Calculated properties

Formula; Space group; Case; Functional; Remark; Result
C; Fd-3m; S on C's site next to interstitial H, net spin 0 μB at charge +1 and 1 μB at charge 0; r²SCAN; this method missed its lab check; "(0/+) defect level above the top of the valence band 3.39 eV; (0/+) defect level below the bottom of the conduction band 0.97 eV"
rutile SnO₂; -; palladium replacing tin (Pd_Sn), μ_tot(q = 0) = 0 μB, μ_tot(q = -1) = 1 μB; HSE06; -; "(-/0) defect level above the top of the valence band 2.80 eV; (-/0) defect level below the bottom of the conduction band 0.06 eV"
3C-SiC; F-43m; Sc on Si's site, net spin 0 μB at charge +1 and 1 μB at charge 0; HSE06; "the spin is unsure; may be a broken-symmetry spin state"; "(0/+) defect level above the top of the valence band 0.05 eV; (0/+) defect level below the bottom of the conduction band 2.18 eV"
Si2N2O; Cmc21; vacancy of O next to a vacancy of Si, in its lowest form at each charge; DD-r²SCAN; not checked against measurements; "(2-/-) defect level above the top of the valence band 4.13 eV; pressure dependence of the (-1/-2) level above EV, d(ET − EV)/dP 27 meV/GPa; ∂(E_CBM − ε(-1/-2))/∂P 36 meV/GPa"
diamond cubic Si; Fd-3m; Bi on Si's site next to interstitial Si, net spin 1 μB at charge +2 and 0 μB at charge +1, in a metastable form at charge +1; r²SCAN; "one charge is never the lowest (negative U); it has rearranged away from the named sites; the pair isn't bound at some charges; this method missed its lab check"; "(+/2+) defect level above the top of the valence band 0.19 eV; (+/2+) defect level below the bottom of the conduction band 0.59 eV"
cubic ordered AlSb₀.₁₂₅As₀.₈₇₅; F-43m; oxygen replacing arsenic (O_As), ordered alloy, 24g site, CN = 4 (Al), mean bond 2.47 Å; DD-RSH-CAM; this method missed its lab check; "(-/+) defect level above the top of the valence band 1.05 eV; (-/+) defect level below the bottom of the conduction band 0.74 eV"
beta-Ga₂O₃; -; gallium–carbon complex (Gaᵢ–C_O), lowest-energy configuration for each charge state; r²SCAN; "its two charges lie on unlike sites or axes; not checked against measurements"; "(+/3+) defect level above the top of the valence band 1.06 eV; pressure dependence of the (+3/+1) level above EV, d(ET − EV)/dP 1 meV/GPa; ∂(E_CBM − ε(+3/+1))/∂P 44 meV/GPa"
monoclinic HfO2; P21/c; Ti on Hf's site next to interstitial Li, net spin 1 μB at charge 0 and 2 μB at charge -1; r²SCAN; this method missed its lab check; "(-/0) defect level above the top of the valence band 4.05 eV; (-/0) defect level below the bottom of the conduction band 0.54 eV"
GaN; -; manganese–lithium complex (Mn_Ga–Li_Ga), lowest-energy configuration for each charge state; r²SCAN; not checked against measurements; "(-/0) defect level above the top of the valence band 1.23 eV; pressure dependence of the (0/-1) level above EV, d(ET − EV)/dP 8 meV/GPa; ∂(E_CBM − ε(0/-1))/∂P 28 meV/GPa"
CaF2; Fm-3m; Na on Ca's site next to Na on Ca's site, in its lowest form at each charge; HSE06; "the spin is unsure; not checked against measurements"; "(0/+) defect level above the top of the valence band 0.70 eV; pressure dependence of the (+1/0) level above EV, d(ET − EV)/dP -16 meV/GPa; ∂(E_CBM − ε(+1/0))/∂P 92 meV/GPa"
alpha-Al2O3; R-3c; Mg on Al's site next to Si on Al's site, in its lowest form at each charge; HSEsol; "the pair may not be bound; its two charges lie on unlike sites or axes; not checked against measurements"; "(2-/0) defect level above the top of the valence band 7.54 eV; pressure dependence of the (0/-2) level above EV, d(ET − EV)/dP 39 meV/GPa; ∂(E_CBM − ε(0/-2))/∂P 10 meV/GPa"
zircon-type ZrSiO₄; -; chromium replacing silicon (Cr_Si); r²SCAN with HSE06 band edges; "less sure for a partly filled d or f shell; the host's gap may be too narrow; this method missed its lab check"; "(+/2+) defect level above the top of the valence band 1.71 eV; (+/2+) defect level below the bottom of the conduction band 4.74 eV; (0/+) defect level above the top of the valence band 2.39 eV; (0/+) defect level below the bottom of the conduction band 4.06 eV; (-/0) defect level above the top of the valence band 4.21 eV; (-/0) defect level below the bottom of the conduction band 2.24 eV"
baddeleyite (ZrO₂); -; fluorine replacing oxygen (F_O), O site, CN = 3 (Zr), d_avg = 2.09 Å, M = 0 μB (q = +1), 1 μB (q = 0); HISS; this method missed its lab check; "(0/+) defect level above the top of the valence band 5.84 eV; (0/+) defect level below the bottom of the conduction band 0.30 eV"
bixbyite Sc₂O₃; -; iron replacing scandium (Fe_Sc), site 8a, first coordination shell 6 × O, average site–O distance 2.12 Å; HSE06; "less sure for a partly filled d or f shell; the host's gap may be too narrow; this method missed its lab check"; "(-/0) defect level above the top of the valence band 3.44 eV; (-/0) defect level below the bottom of the conduction band 2.27 eV"
cubic La2O3; Ia-3; Si on O's site; G0W0@r²SCAN + r²SCAN relaxation energies; "r2SCAN misplaces the host's 4f levels; an unsure finite-size correction; the host's gap may be too narrow; not converged with the cell's size; not checked against measurements"; (4+/5+) defect level above the top of the valence band 2.97 eV
ferroelectric LiNbO₃; -; rhenium replacing niobium (Re_Nb); DD-RSH-CAM; "spin-orbit coupling matters here, and is left out; less sure for a partly filled d or f shell; a charge may not be stable"; "(0/+) defect level above the top of the valence band 3.74 eV; (0/+) defect level below the bottom of the conduction band 2.46 eV; (-/0) defect level above the top of the valence band 3.89 eV; (-/0) defect level below the bottom of the conduction band 2.30 eV"
Mg3CdTe4; P-43m; Pb on Mg's site, an ordered alloy; DD-RSH-CAM; spin-orbit coupling matters here, and is left out; "(+/2+) defect level above the top of the valence band 0.63 eV; (+/2+) defect level below the bottom of the conduction band 2.72 eV; (0/+) defect level above the top of the valence band 1.14 eV; (0/+) defect level below the bottom of the conduction band 2.21 eV"
AlN; -; silicon–lithium complex (Si_Al–Li_Al), lowest-energy configuration for each charge state; HSE06; not checked against measurements; "(-/0) defect level above the top of the valence band 1.35 eV; pressure dependence of the (0/-1) level above EV, d(ET − EV)/dP -1 meV/GPa; ∂(E_CBM − ε(0/-1))/∂P 44 meV/GPa"
monoclinic WO₃; P2₁/c; rhodium replacing tungsten (Rh_W); DD-RSH-CAM; less sure for a partly filled d or f shell; "(+/2+) defect level above the top of the valence band 1.19 eV; (+/2+) defect level below the bottom of the conduction band 2.67 eV; (0/+) defect level above the top of the valence band 1.62 eV; (0/+) defect level below the bottom of the conduction band 2.24 eV; (3-/2-) defect level above the top of the valence band 2.55 eV; (3-/2-) defect level below the bottom of the conduction band 1.31 eV"
hafnon (HfSiO₄); -; tantalum replacing silicon (Ta_Si); DD-RSH-CAM; "spin-orbit coupling matters here, and is left out; less sure for a partly filled d or f shell; this method missed its lab check"; "(0/+) defect level above the top of the valence band 6.24 eV; (0/+) defect level below the bottom of the conduction band 2.65 eV; (-/0) defect level above the top of the valence band 7.46 eV; (-/0) defect level below the bottom of the conduction band 1.43 eV; (4-/-) defect level above the top of the valence band 7.55 eV; (4-/-) defect level below the bottom of the conduction band 1.34 eV"
orthorhombic ordered Mg₀.₅Zn₀.₅O; Pmc2₁; rhenium replacing magnesium (Re_Mg), alloy with an ordered atomic arrangement; DD-RSH-CAM; "spin-orbit coupling matters here, and is left out; less sure for a partly filled d or f shell; the host's gap may be too wide"; "(3+/4+) defect level above the top of the valence band 1.50 eV; (3+/4+) defect level below the bottom of the conduction band 4.23 eV; (2+/3+) defect level above the top of the valence band 3.25 eV; (2+/3+) defect level below the bottom of the conduction band 2.48 eV; (+/2+) defect level above the top of the valence band 4.24 eV; (+/2+) defect level below the bottom of the conduction band 1.49 eV"
single Ti adatom on 2% biaxially tensile-strained freestanding monolayer 2H-WS₂; -; -; rev-vdW-DF2; such values missed their lab check; "(+/2+) defect level above the top of the valence band -0.26 eV; (+/2+) defect level below the bottom of the conduction band 1.71 eV; (+2/+1) charge transition level relative to the vacuum level -6.12 eV; (0/+) defect level above the top of the valence band -0.04 eV; (0/+) defect level below the bottom of the conduction band 1.49 eV; (+1/0) charge transition level relative to the vacuum level -5.91 eV"
orthorhombic Ta₃N₅; Cmcm; rhodium replacing tantalum (Rh_Ta), 8f position, CN = 6 (N), average neighbour distance 2.09 Å; DD-RSH-CAM; "less sure for a partly filled d or f shell; a charge may not be stable; an unsure finite-size correction"; "(4+/5+) defect level above the top of the valence band 0.24 eV; (4+/5+) defect level below the bottom of the conduction band 2.07 eV"
ZnSe; -; lead replacing zinc (Pb_Zn), μ_tot(q = +1) = 1 μB, μ_tot(q = 0) = 0 μB; HSE06; -; "(0/+) defect level above the top of the valence band 0.91 eV; (0/+) defect level below the bottom of the conduction band 1.51 eV"